Simulation summary

NiRhTa6 (Pm-3) | r2SCAN | crystal density: 15.60 g/cm^3 | average distance from each atom to its closest neighbor: 2.622 Å | unit cell dimension a: 5.102 Å | mean separation ⟨d⟩ between tantalum and its 14 closest neighbors: 2.965 Å
Ga2Pd3SnSr3 (Amm2) | r2SCAN (remark: doubtful: the cells may differ in a second way, such as a distortion that only some of them made, so their differences needn't come from the stated change) | crystal density: 6.609 g/cm^3 | average distance from each atom to its closest neighbor: 2.821 Å | unit cell dimension a: 4.344 Å | lattice constant b: 12.54 Å | unit-cell parameter c: 7.752 Å | mean separation ⟨d⟩ between gallium and its 6 closest neighbors: 2.869 Å
Ca6LiN3Na2Se3 (C2/m) | r2SCAN | crystal density: 3.186 g/cm^3 | average distance from each atom to its closest neighbor: 2.415 Å | unit cell dimension a: 11.05 Å | lattice constant b: 6.747 Å | unit-cell parameter c: 8.033 Å | cell angle beta (conventional cell): 94.86 °
Cd6SSeTe4 (Cm) | r2SCAN | crystal density: 5.540 g/cm^3 | average distance from each atom to its closest neighbor: 2.702 Å | unit cell dimension a: 16.71 Å | lattice constant b: 4.513 Å | unit-cell parameter c: 10.69 Å | cell angle beta (conventional cell): 105.6 °